La₄MnOS₆ (P6₃mc) / HSE06 / calculated VBM–CBM gap 3.15 eV
Au₂InGaO₄ (P3̄m1), start: HSE06 / GW (G₀W₀@HSE06) / calculated VBM–CBM gap 1.53 eV